Computed values

* an O vacancy in amorphous InGaZnO4 of low density (5.24 g/cm³), 168-atom sample no. 8, Fermi level at the conduction band minimum, against ½O2: HSE06 (relaxed in HSE06) (remark: a learned potential made the glass; not checked against measurements) E$_f$ + E$_m$ (lowest formation energy, long-range migration barrier), q = +2 4.32 eV